DFT results

La6IrO12 (R-3) | r2SCAN, quasi-harmonic to first order | mean linear thermal expansion at 300 K by r2SCAN: 8.7 10⁻⁶/K | mean linear thermal expansion from 300 to 1000 K by r2SCAN: 9.6 10⁻⁶/K | mean Grüneisen parameter at 300 K by r2SCAN: 1.54 | thermal pressure coefficient at 300 K by r2SCAN: 3.32 MPa/K